DFT results

r2SCAN+U predicts that PtTiF4 (P21/m, #11) has a mass per unit volume of 5.75 g cm⁻³, an energy relative to competing phases of 80 meV/atom and a DOS at the Fermi level of 0.24 per eV per atom.
DFT (r2SCAN) predicts that Mo4B (Pmmn, #59) has an atomic volume of 13.5 A^3/atom.
r2SCAN+U predicts that ZnNiZrO5 (P212121, #19) has an atomic volume of 10.5 A^3/atom.
DFT (r2SCAN) predicts that Mo3CrC3 (Pca21, #29) has a formation energy of -0.04 eV per atom.
DFT (r2SCAN) gives Ti4ON3 (Pm-3m) a mass per unit volume of 5.44 g cm⁻³, an energy relative to competing phases of 59 meV/atom, a cohesive energy (E_coh) of 6.59 eV per atom and a DOS at the Fermi level of 0.47 per eV per atom.
r2SCANh predicts that MgB12H9 (P-3m1) has a formation energy of -0.28 eV per atom.
DFT (r2SCAN) predicts that SrMnN2 (P21, #4) has a mass per unit volume of 5.04 g cm⁻³, an energy relative to competing phases of 121 meV/atom and a cohesive energy (E_coh) of 4.37 eV per atom.
DFT (r2SCAN) predicts that Au2Si3Bi (P1, #1) has a total magnetic moment per atom of 0.00 μ_B/atom.